pyrophyllite (AlSi2O6H) (P-1, #2); HSE06 hybrid DFT; calculated minimum vertical gap between the valence and conduction bands 7.75 eV
SnSr2I6 (R-3m, #166); HSE06 hybrid DFT; calculated E_gap 2.5 eV